Task: estimate the optB88-vdW//r²SCAN+rVV10 result for aniline adsorbed on bare copper(100) (1.01 nm² cell) (remark: not checked against measurements).
Answer: molecular adsorption energy, E(surface + molecule) − E(surface) − E(molecule) -0.91 eV

Task: estimate the optB88-vdW//r²SCAN+rVV10 result for tetrakis(dimethylamido)zirconium adsorbed on a full inhibitor layer of butanethiol (bound by BuSH → C4H9* + S* + ½ H2; 2.7 per nm²), less one molecule per cell, on bare tungsten(110) (1.48 nm² cell) (remark: not checked against measurements; its electronic state is in doubt).
Answer: molecular adsorption energy, E(surface + molecule) − E(surface) − E(molecule) -1.26 eV

Task: estimate the optB88-vdW//r²SCAN+rVV10 result for RuO4 adsorbed on a full inhibitor layer of butanoic acid (bound by nPrCOOH + OH* → C4H7O2* + H2O; 3.4 per nm²), less one molecule per cell, on amorphous SiO₂ with 4.1×10¹⁴ OH/cm² (1.45 nm² cell) (remark: not checked against measurements; one patch of a glass that a learned potential made; the slab has a lower form).
Answer: molecular adsorption energy, E(surface + molecule) − E(surface) − E(molecule) -0.58 eV

Task: estimate the optB88-vdW//r²SCAN+rVV10 result for MoO2Cl2 adsorbed on a full inhibitor layer of butylphosphonic acid (bound by BuPO3H2 → PC4H10O3* + ½ H2; 5.7 per nm²), less one molecule per cell, on bare ruthenium(0001) (1.57 nm² cell) (remark: not checked against measurements; the reference layer relaxed to a lower form).
Answer: molecular adsorption energy, E(surface + molecule) − E(surface) − E(molecule) -2.06 eV

Q: What does rev-vdW-DF2//r²SCAN+rVV10 give for MoOCl4 adsorbed on a full inhibitor layer of (dimethylamino)trimethylsilane (bound by SiMe3(NMe2) → SiC5H14N* + ½ H2; 2.0 per nm²) on bare Mo(110) (1.54 nm² cell) (remark: not checked against measurements; the inhibitors move aside, over an unknown barrier)?
A: The molecular adsorption energy, E(surface + molecule) − E(surface) − E(molecule) is -2.92 eV.

Q: What does ωB97M-V//r²SCAN+rVV10 give for H2O adsorbed on a full inhibitor layer of hexanethiol (bound by HexSH + OH* → C6H13S* + H2O; 4.2 per nm²) on amorphous HfO₂ with 6.7×10¹⁴ OH/cm² (1.19 nm² cell) (remark: r2SCAN+rVV10 missed its lab check on layers' densities and losses; one patch of a glass that a learned potential made)?
A: The molecular adsorption energy, E(surface + molecule) − E(surface) − E(molecule) is -0.78 eV.

Q: What does HSE06-D3(BJ)//r²SCAN+rVV10 give for TaCl5 adsorbed on amorphous Si₃N₄ with surface densities of 4.3 NH₂ and 4.3 NH per nm² (1.16 nm² cell) (remark: not checked against measurements; includes a surface proton's move; one patch of a glass that a learned potential made; the slab has a lower form)?
A: The molecular adsorption energy, E(surface + molecule) − E(surface) − E(molecule) is -2.29 eV.

Task: estimate the HSE06-D3(BJ)//r²SCAN+rVV10 result for MoCl5 adsorbed on a full inhibitor layer of butyl(dimethylamino)dimethylsilane (bound by SiMe2(nBu)(NMe2) + H* → SiC6H15* + C2H7N; 2.7 per nm²), less one molecule per cell, on amorphous Al₂O₃ with 7.2×10¹⁴ OH/cm² (1.11 nm² cell) (remark: not checked against measurements; one patch of a glass that a learned potential made; the reference layer relaxed to a lower form; the slab has a lower form).
Answer: molecular adsorption energy, E(surface + molecule) − E(surface) − E(molecule) -1.32 eV

Task: estimate the optB88-vdW//r²SCAN+rVV10 result for (tert-butyl)phosphine adsorbed on bare Si0.5Ge0.5(100), with buckled dimers (p(2×2)) (1.22 nm² cell) (remark: not checked against measurements; one random arrangement of the alloy).
Answer: molecular adsorption energy, E(surface + molecule) − E(surface) − E(molecule) -1.61 eV

Q: What does optB88-vdW//r²SCAN+rVV10 give for pyridine adsorbed on H-capped silicon (100)-(2×1) surface, one H on each atom of the dimers (1.18 nm² cell) (remark: not checked against measurements)?
A: The molecular adsorption energy, E(surface + molecule) − E(surface) − E(molecule) is -0.36 eV.

Q: What does r²SCAN+rVV10 give for (3-aminopropyl)triethoxysilane adsorbed on pristine TiN(100) (1.16 nm² cell) (remark: not checked against measurements; crowded by its periodic images)?
A: The molecular adsorption energy, E(surface + molecule) − E(surface) − E(molecule) is -2.99 eV.